Formula & Symmetry & System & Functional & Remark & Result & expt. \\
\hline
PbZnS$_{2}$(010) & Cm & 7.5 Å thick film & PBEsol & doubtful: the cells may differ in a second way, such as a distortion that only some of them made, so their differences needn't come from the stated change & CBM depth below vacuum 3.30 eV & - \\
MgSiO$_{3}$ (magnesium metasilicate) & C2/m & F$_{O}$ (site 3 of 3), 1-in-18 replacement & revPBE+D3(BJ) & - & calculated largest energy gap near the Fermi level 3.349 eV; calculated highest occupied to lowest unoccupied eigenvalue gap 0.000 eV & undoped MgSiO3 (enstatite, Pbca): band gap = 8.8 eV (300 K, normal-incidence specular reflectance) \\
TiRuO$_{4}$ & Cmmm & In$_{Ti}$, 1-in-4 replacement & LDA & - & density of states within about 0.4 eV of the Fermi energy 0.612 states/eV per atom; net spin magnetisation per cell 0.001 μB; maximum atom-resolved spin moment 0.000 μB & - \\
GeBi$_{2}$Te$_{4}$ & R$\bar{3}$m & - & rev-vdW-DF2 & - & unit-cell edge length a 4.363 Å; length of lattice vector c 41.41 Å; density 7.306 g/cc; avg. NN distance r$_{NN}$ 3.050 Å; average interlayer spacing 13.80 Å & a = 4.318, c = 41.259 Å (trigonal, XRD), density = 7.54 g/cm³ (hexagonal, experimental density) \\
W$_{4}$S$_{7}$Se & Pm & Se$_{S}^{0}$ (site 5 of 7), 24-atom supercell, referenced to the pure elements & PBE+D3(BJ) & - & energy of formation 0.65 eV & - \\
VW$_{2}$Ge$_{2}$Si$_{4}$(010) & Fmmm & 4.0 Å thick film & PBE & - & density of states within about 0.2 eV of the Fermi energy 1.177 states/eV per atom & - \\
TaP (tantalum phosphide) & P$\bar{6}$m2 & (11$\bar{2}$0) facet, 8.3 Å thick film & PBE & - & avg. NN distance r$_{NN}$ 2.498 Å; extent of the slab's atomic coordinates along the surface normal 6.817 Å; separation of the closest pair of atoms 2.469 Å & - \\
Nb3Mo4 & C2/m & (110) surface, 9.2 Å film & PBE & - & density of states within about 0.2 eV of the Fermi energy 1.029 states/eV per atom & - \\
WMoAl$_{10}$ & P312 & Va$_{Al}^{0}$ (site 5 of 5), 36-atom supercell, referenced to the pure elements & LDA & - & energy of formation 2.11 eV & - \\
AlPS$_{4}$ (aluminum thiophosphate) & I$\bar{4}$ & Ge$_{P}$, 20% Ge doping & LDA & doubtful: the moment doesn't fit the electron count, so bands are partly filled on this k-mesh & net spin magnetisation per cell 0.648 μB; maximum atom-resolved spin moment 0.090 μB & - \\
HfC (hafnium carbide) & P6$_{3}$mc & (11$\bar{2}$0) facet, 5.7 Å thick film & LDA & doubtful: it includes the strain energy of another functional's geometry & surface energy 2.42 J m⁻² & HfC (phase not stated): mean surface energy = 1.825 J/m² (1773 K, multiphase equilibrium) \\
In$_{6}$PAs$_{5}$ & Pm & - & r2SCAN & doubtful: the gap is so narrow that the bands may be inverted & direction-averaged hole mass m$_{h}$ (harmonic mean) 0.045 m_0 & - \\
Sn$_{5}$S$_{9}$Se & Cm & - & PBE+D3(BJ) & - & unit-cell edge length a 22.41 Å; b 3.687 Å; length of lattice vector c 8.642 Å; density 4.656 g/cc; avg. NN distance r$_{NN}$ 2.586 Å; lattice parameter β (conventional cell) 106.2 ° & - \\
TiCo & Pm$\bar{3}$m & - & r2SCAN & - & magnetic moment 0.45 μB/atom & - \\
B$_{4}$PN$_{3}$ & Pm$\bar{3}$m & - & r2SCAN & doubtful: it includes the strain energy of another functional's geometry & energy of mixing ΔE$_{mix}$ (reference states: BP and BN, both in space group Fm$\bar{3}$m) 586.6 meV/atom & - \\
Ga3Al2P2As3 & R3m & (11-20) surface, 8.0 Å film & PBE+D3 & - & calculated direct band gap 1.549 eV & - \\
Ga$_{4}$P$_{2}$AsSb & P3m1 & - & PBE & - & unit-cell edge length a 4.051 Å; length of lattice vector c 13.36 Å & - \\
AlInO3 & R3c & neutral In vacancy, 40-atom cell, from the pure elements & SevenNet-l3i5+D3(BJ) (machine-learned potential) & - & energy of formation 7.81 eV & - \\
Sn$_{3}$Se$_{2}$S$_{4}$ & P$\bar{1}$ & 2D form, 2L & HSE06@PBE & - & CBM depth below vacuum 4.96 eV & - \\
TiO2(B) & C2/m & (001) surface, 12.5 Å film & PBEsol & - & avg. NN distance r$_{NN}$ 1.855 Å; extent of the slab's atomic coordinates along the surface normal 10.89 Å; separation of the closest pair of atoms 1.779 Å & - \\
face-centered cubic ruthenium(111) & - & 13.0 Å thick film & PBEsol & - & surface energy 2.74 J m⁻² & - \\
Cu$_{3}$Ge (copper germanide) & P$\bar{6}$m2 & - & PBEsol & - & density of states within about 0.4 eV of the Fermi energy 0.336 states/eV per atom & - \\
SnCuO2 & P4mm & sheet, 4 layers & rVV10 & doubtful & density of states within about 0.2 eV of the Fermi energy 0.327 states/eV per atom & - \\
BN (boron nitride) & P$\bar{6}$m2 & - & rev-vdW-DF2 & - & second-order elastic constant C$_{44}$ 6.17 GPa; Poisson's ratio ν$_{H}$ in the Hill approximation 0.221 & BN (cubic, F-43m): Poisson's ratio = 0.15 \\
HfZrO$_{4}$ (HZO) & P$\bar{4}$m2 & Va$_{O}^{0}$ (next to 2 Zr), 24-atom supercell, referenced to the pure elements & PBEsol & - & energy of formation 6.06 eV & - \\
rock salt hafnium nitride(001) & - & 4.5 Å thick film & PBEsol & - & density of states within about 0.2 eV of the Fermi energy 0.462 states/eV per atom & - \\
In$_{2}$SbP & P$\bar{4}$m2 & - & LDA & - & maximum zone-centre phonon frequency ω$_{max}$ of the modelled cell 293.4 cm^-1; energy of mixing ΔE$_{mix}$ (reference states: InSb and InP, both in space group F$\bar{4}$3m) 48.41 meV/atom & - \\
CdScInO$_{4}$(11$\bar{2}$0) & R3m & 5.2 Å thick film & PBE & - & VBM depth below vacuum 5.37 eV & - \\
CSi$_{7}$ & R3m & - & GFN1-xTB (tight binding) & - & density of states within about 0.4 eV of the Fermi energy 0.079 states/eV per atom & - \\
HfZrV2H8 & R-3m & - & PBE & - & density of states within about 0.4 eV of the Fermi energy 0.450 states/eV per atom; spin polarization near the Fermi level 8.27 % & - \\
ZrHf$_{2}$SiO$_{8}$ & Pmmm & - & PBE & - & density 7.079 g/cc; avg. NN distance r$_{NN}$ 1.988 Å; unit-cell edge length a 3.132 Å; b 6.667 Å; length of lattice vector c 6.788 Å; mean nearest-neighbour (NN) distance of hafnium for a coordination number of 6 2.098 Å & - \\
TiNbSi4 & Amm2 & neutral Si vacancy (site 2 of 4), 30-atom cell, from the pure elements & PBEsol & - & energy of formation 0.08 eV & - \\